DFT results

- V8Au (I4/mmm), (101) surface, 11.6 Å film: MS0 work function Φ 3.7 eV
- RhCu5 (C2/m), (010) surface, 3.6 Å film: HSE06 hybrid DFT work function Φ 4.7 eV
- ordered PdIn₀.₅Al₀.₅ (110) (P4/mmm), 13.0 Å thin film: HSE06 hybrid DFT (remark: doubtful) work function Φ 4.6 eV
- Ru₂IrO₆, slab cut parallel to the (0001) plane, ≈8-Å-thick layer, film plane {111} in the underlying cubic frame, outermost O exchanged for S: PBEsol+SOC work function Φ 5.0 eV